At the PET-OMat-S (machine-learned potential) level, Li substituting for Ti (next to 9 Pd and 5 Ti) in Ti3Pd5 (P4/mmm) (1 in 12) shows an energy of substitution of 0.51 eV.
At the HSE06 hybrid DFT level, Hg incorporated on the In sublattice (Hg_In) (site 1 of 2) in Ti-In compound Ti₂In₅ (P4/mbm) (1 in 20) shows an energy of substitution of 0.29 eV.
According to r2SCAN meta-GGA, P incorporated on the Cu sublattice (P_Cu) in copper(I) oxide (Cu₂O) (Pn-3m) (1 in 32) has an energy of substitution of 1.68 eV.
At the r2SCAN meta-GGA level, Zn incorporated on the Cd sublattice (Zn_Cd) (next to 3 S and 3 Se) in PbCd₄S₃Se₂ (C2/m) (1 in 12) shows an energy of substitution of 0.29 eV.
According to GGA-PBEsol, Al incorporated on the Pt sublattice (Al_Pt) in Mg-Pt-In compound MgPtIn₄ (I4/mcm) (1 in 4) has an energy of substitution of 1.95 eV.
According to MACE-MPA-0 (machine-learned potential), P substituting for Ge (site 4 of 4) in Sn5Ge7 (P2) (1 in 14) has an energy of substitution of 0.04 eV.
According to r2SCAN+rVV10, Pb incorporated on the Tl sublattice (Pb_Tl) in potassium thallium telluride (KTlTe₅) (Cm) (1 in 4) has an energy of substitution of -0.01 eV.
According to HSE06 hybrid DFT, a Nb substitutional (Nb_Sn) in α-tin (Fd-3m) (1 in 32) (remark: doubtful: it includes the strain energy of another functional's geometry) has an energy of substitution of 3.65 eV.
At the r2SCAN meta-GGA level, Na substituting for Cu in chalcopyrite CuBSe2 (I-42d) (1 in 8) shows an energy of substitution of -0.61 eV.
According to r2SCAN meta-GGA, Sb incorporated on the Sn sublattice (Sb_Sn) in Cu-Sn-Bi compound Cu₃Sn₂Bi (P6₃/mmc) (1 in 12) has an energy of substitution of -0.01 eV.
At the HSE06 hybrid DFT level, Cd incorporated on the Au sublattice (Cd_Au) in gold niobium telluride (Au₃NbTe₄) (P-43m) (1 in 12) (remark: doubtful: it includes the strain energy of another functional's geometry) shows an energy of substitution of 0.57 eV.
According to BEEF-vdW, Hg incorporated on the Ag sublattice (Hg_Ag) (site 1 of 2) in Ag₂CuAsS₄ (I-4) (1 in 8) (remark: doubtful: it includes the strain energy of another functional's geometry) has an energy of substitution of 0.77 eV.
At the r2SCAN meta-GGA level, Si incorporated on the Ga sublattice (Si_Ga) in V-Ni-Ga compound VNiGa (P-6m2) (1 in 12) shows an energy of substitution of -0.66 eV.
According to rVV10, Nb incorporated on the Si sublattice (Nb_Si) in CdI2-type silicon disulfide (1 in 9) has an energy of substitution of -0.50 eV.
According to vdW-DF-cx, Ni substituting for Pt in A15 Mo3Pt (Pm-3n) (1 in 8) (remark: doubtful: it includes the strain energy of another functional's geometry) has an energy of substitution of 0.55 eV.
At the r2SCAN meta-GGA level, Cu substituting for Zn in PbSn2ZnS4 (P1) (1 in 4) shows an energy of substitution of 1.67 eV.